Li8Bi2PdO10 in C2/m
functional: r²SCAN
remark: without LO-TO splitting
maximum zone-center phonon frequency (no LO-TO splitting): 648 cm-1

monoclinic GePN3 in #4
functional: HSE06
electronic contribution to the dielectric constant: 4.18
refractive index n: 2.04
birefringence Δn: 0.130
reflectance R (hν < Eg): 0.118
high-frequency polarizability α∞: 7.34 Å³ per formula unit

cubic Pt2Sc2O7 in #227
functional: r²SCAN
electronic contribution to the dielectric constant: 6.74
ε_ion: 11.0
refractive index n: 2.60
birefringence Δn: 0.000
reflectance R (hν < Eg): 0.197
high-frequency polarizability α∞: 18.8 Å³ per formula unit

W2MoS6 in P3m1
functional: r2SCAN+rVV10 and r2SCAN
frequency of the strongest Raman-active phonon: 356 cm-1
percentage share of the strongest Raman line in the spectrum's area: 36
Raman efficiency (strongest line): 1100 ×10⁻⁹ per cm per sr
total Raman efficiency S_tot: 3000 ×10⁻⁹ per cm per sr
average high-frequency dielectric constant ε∞: 10.49